{"compound": "Sn3Ti2S5Se5", "space_group": "P3m1", "method": "PBE+D3(BJ)", "lattice constant a [Å]": 3.644, "lattice constant c [Å]": 29.21, "density [g/cm³]": 4.979, "mean distance to the nearest neighbour [Å]": 2.576, "shortest distance from S to its first shell of neighbours [Å]": 2.444, "longest distance from S to its first shell of neighbours [Å]": 2.582}